Calculated properties

- 180° domain boundary on (11-20) in wurtzite Al0.750Mg0.125Zr0.125N, the armchair inversion boundary, one random arrangement of 240 sites: r2SCAN+rVV10 mean bond length of Al (inside a domain) 1.906 Å, mean bond length of Mg (inside a domain) 2.053 Å, mean bond length of Zr (inside a domain) 2.056 Å, mean bond length of Al (at the wall) 1.902 Å, mean bond length of Mg (at the wall) 2.038 Å, mean bond length of Zr (at the wall) 2.055 Å
- SiH-covered Si-terminated tetragonal WSi2(112), 1.24 nm² cell: RPBE//rev-vdW-DF2 (remark: not checked against measurements) mean formation energy per adsorbate (0.8 per nm², against SiH4(g) and H2(g)) 0.01 eV, mean formation energy per adsorbate (9.6 per nm², against SiH4(g) and H2(g)) 0.02 eV